DFT results

Si: silicon with 1 B and 1 Si added, structure cfa2c6
functional: PBEsol
energy from the start: -0.27 eV